{"compound": "AgCl", "space_group": "P42/mnm", "system": "(100) surface, 3.5 Å film", "method": "HSE12", "CBM depth below vacuum [eV]": 2.87, "experiment": "AgCl (Fm-3m): electron affinity 3 eV"}
{"compound": "CaH2PbO2Br2", "space_group": "Cm", "system": "(010) slab, slab thickness = 9.7 Å", "method": "HSEsol", "CBM depth below vacuum [eV]": 2.48}
{"compound": "Ag2S3", "space_group": "Fdd2", "system": "(100) surface, 9.0 Å film", "method": "r2SCAN+D4", "CBM depth below vacuum [eV]": 4.60}
{"compound": "MgSbSe2I", "space_group": "C2/m", "system": "(010) slab, slab thickness = 4.0 Å", "method": "HISS+SOC", "CBM depth below vacuum [eV]": 3.71}
{"compound": "Na2CdSTe", "space_group": "P3m1", "system": "(11-20) surface, 4.6 Å film", "method": "HSE06", "CBM depth below vacuum [eV]": 2.13}
{"compound": "Cu2SnCl6", "system": "sheet", "method": "HSE06", "CBM depth below vacuum [eV]": 4.54}
{"compound": "mercury diiodide", "system": "sheet", "method": "HSEsol", "CBM depth below vacuum [eV]": 4.05}
{"compound": "La4N2O3", "space_group": "C2/m", "system": "(010) slab, slab thickness = 7.3 Å", "method": "LDA", "CBM depth below vacuum [eV]": 1.95}
{"compound": "La5As4Bi", "space_group": "I4/mmm", "system": "(110) surface, 9.3 Å film", "method": "r2SCAN", "CBM depth below vacuum [eV]": 3.70}
{"compound": "Al4N2PAs", "space_group": "P3m1", "system": "(11-20) slab, slab thickness = 7.0 Å", "method": "r2SCAN", "CBM depth below vacuum [eV]": 3.41}
{"compound": "magnesium orthovanadate", "space_group": "R-3m", "system": "(0001) slab, slab thickness = 9.1 Å", "method": "PBEsol", "CBM depth below vacuum [eV]": 5.58}
{"compound": "PtS2", "system": "neutral Pt-on-S antisite in a sheet, 36-atom cell", "method": "vdW-DF-C09", "remark": "doubtful", "CBM depth below vacuum [eV]": 4.45}
{"compound": "AuGaSe2", "space_group": "Pna2_1", "system": "(010) slab, slab thickness = 8.5 Å", "method": "TASK", "CBM depth below vacuum [eV]": 3.28}
{"compound": "ZrSn2S6", "space_group": "P-31m", "system": "sheet, thickness 1 layer", "method": "rVV10", "CBM depth below vacuum [eV]": 6.15}
{"compound": "CaMgGe", "space_group": "Pnma", "system": "(001) slab, slab thickness = 4.1 Å", "method": "r2SCAN+rVV10", "CBM depth below vacuum [eV]": 2.18}
{"compound": "CdC4N2H4Cl2", "space_group": "C2/m", "system": "(100) slab, slab thickness = 5.8 Å", "method": "HISS", "CBM depth below vacuum [eV]": 3.60}
{"compound": "InBNP", "space_group": "Cm", "system": "(010) slab, slab thickness = 7.5 Å", "method": "LDA", "CBM depth below vacuum [eV]": 4.34}
{"compound": "Mg2AgGaSe4", "space_group": "I-42m", "system": "(100) surface, 6.0 Å film", "method": "r2SCAN", "CBM depth below vacuum [eV]": 4.23}
{"compound": "H2Cd2O3", "system": "neutral H-site vacancy in a sheet, 28-atom supercell", "method": "HISS", "remark": "doubtful", "CBM depth below vacuum [eV]": 3.18}
{"compound": "VPt3S3Se5", "space_group": "Cm", "system": "sheet, 1 layer", "method": "rVV10", "remark": "doubtful", "CBM depth below vacuum [eV]": 5.14}
{"compound": "cadmium germanium nitride", "space_group": "I-42d", "system": "(110) slab, slab thickness = 5.2 Å", "method": "r2SCAN", "CBM depth below vacuum [eV]": 4.34}
{"compound": "WMoS3Se", "space_group": "Cm", "system": "sheet, 2-layer stack", "method": "rVV10", "remark": "doubtful", "CBM depth below vacuum [eV]": 4.91}
{"compound": "BaCuO2", "space_group": "P3121", "system": "(10-10) surface, 6.5 Å film", "method": "r2SCAN+rVV10", "CBM depth below vacuum [eV]": 2.21}
{"compound": "FrLuS2", "space_group": "P63/mmc", "system": "(11-20) surface, 4.0 Å film", "method": "r2SCAN", "CBM depth below vacuum [eV]": 1.80}